Simulation summary

Task: estimate the HSE06 ΔSCF on r2SCAN+rVV10 geometries result for an F atom (bonded to 2 In of the surface; F-surface In 2.20 to 2.24 Å; one of 2 alike) of reacted NF3 (split into NO (with O from the slab, on O) and 3 × F (on In)) on bare (111) surface of cubic bixbyite In2O3 (at a coverage of 0.56/nm²) (remark: its lab check passed, but had no case like this; other products may be lower).
Answer: core-level F 1s binding energy (from the vacuum level of the adsorbate-free surface, calibrated to one measured line) 688.83 eV

Task: estimate the HSE06 ΔSCF on r2SCAN+rVV10 geometries result for an F atom (bonded to Si, and to Zr of the surface; F-Si 1.67 Å, F-surface Zr 2.35 Å) of intact adsorbed SiF4 on bare monoclinic ZrO2(-111) (coverage 0.75 per nm²) (remark: its lab check passed, but had no case like this; at best metastable, as a reacted form is lower).
Answer: core-level F 1s binding energy (from the vacuum level of the adsorbate-free surface, calibrated to one measured line) 691.80 eV

Task: estimate the r2SCAN ΔSCF on r2SCAN+rVV10 geometries result for an F atom (bonded to Si, and to Hf of the surface) of intact adsorbed SiF2 on a-HfO2 (6.7 OH/nm²) (at a coverage of 0.84/nm²) (remark: its lab check passed, but had no case like this; one small patch, and a learned potential made the glass).
Answer: core-level F 1s binding energy (from the vacuum level of the adsorbate-free surface, calibrated to one measured line) 690.38 eV

Task: estimate the r2SCAN ΔSCF on r2SCAN+rVV10 geometries result for an F atom (bonded to Si of the surface; one of 2 alike) of reacted SF6 (split into F4S (with no bond to the surface) and 2 × F (on Si)) on Si(100)-(2×1):F with F–Si–Si–F dimers (at a coverage of 0.85/nm²) (remark: its lab check passed, but had no case like this; other products may be lower).
Answer: core-level F 1s binding energy (from the vacuum level of the adsorbate-free surface, calibrated to one measured line) 692.20 eV

Task: estimate the r2SCAN ΔSCF on r2SCAN+rVV10 geometries result for an F atom (bonded to As of the surface) of reacted SF6 (split into F3S (with no bond to the surface), F (on In), F (on As) and F (on Ga)) on pristine In0.5Ga0.5As (110) facet (at a coverage of 0.69/nm²) (remark: its lab check passed, but had no case like this; the alloy is an ordered stand-in; other products may be lower).
Answer: core-level F 1s binding energy (from the vacuum level of the adsorbate-free surface, calibrated to one measured line) 689.30 eV

Task: estimate the r2SCAN ΔSCF on r2SCAN+rVV10 geometries result for a surface F atom (bonded to Si, and to Al of the adsorbate; 0.1 Å above the adsorbate-free surface's top heavy atom) beside reacted AlEt3 (split into C4H10AlF (with F from the slab, on F) and C2H5 (on Si)) on β-Si3N4(0001) slab with 6.0 F and 6.0 NH per nm² on its surface (at a coverage of 0.67/nm²) (remark: its lab check passed, but had no case like this; other products may be lower).
Answer: core-level F 1s binding energy (from the vacuum level of the adsorbate-free surface, calibrated to one measured line) 692.86 eV

Q: What does r2SCAN ΔSCF on r2SCAN+rVV10 geometries give for an F atom (bonded to B; F-B 1.38 Å; one of 2 alike) of intact adsorbed BF3 on pristine GaAs (110) facet (at a coverage of 0.74/nm²) (remark: its lab check passed, but had no case like this)?
A: The core-level F 1s binding energy (from the vacuum level of the adsorbate-free surface, calibrated to one measured line) is 690.92 eV.

Q: What does r2SCAN ΔSCF on r2SCAN+rVV10 geometries give for an F atom (bonded to W; one of 5 alike) of intact adsorbed WF6 on clean Ge(100)-p(2×2) surface with asymmetric dimers (at a coverage of 0.78/nm²) (remark: its lab check passed, but had no case like this; partly dissociated, with a bond stretched by over 18%; less sure, as electrons probably drifted into a level that the hole pulls down)?
A: The core-level F 1s binding energy (from the vacuum level of the adsorbate-free surface, calibrated to one measured line) is 689.95 eV.

Task: estimate the r2SCAN ΔSCF on r2SCAN+rVV10 geometries result for an F atom (bonded to Si of the surface; one of 2 alike) of reacted F2 (split into 2 × F (on Si)) on (100) surface of Si0.5Ge0.5 with each dimer capped by OH at silicon and H at germanium, the groups alternating sides along the row (at a coverage of 0.82/nm²) (remark: one random arrangement of the alloy; other products may be lower).
Answer: core-level F 1s binding energy (from the vacuum level of the adsorbate-free surface, calibrated to one measured line) 690.66 eV

Task: estimate the HSE06 ΔSCF on r2SCAN+rVV10 geometries result for an F atom (in C4F3; bonded to C; F-C 1.36 Å; one of 2 alike) of reacted hexafluorobutadiene (split into 3 × F (on La) and C4F3 (on La and O)) on La2O3(0001) (hexagonal phase, clean surface) (at a coverage of 0.83/nm²) (remark: its lab check passed, but had no case like this; other products may be lower; a little less sure, as it converged slowly).
Answer: core-level F 1s binding energy (from the vacuum level of the adsorbate-free surface, calibrated to one measured line) 691.50 eV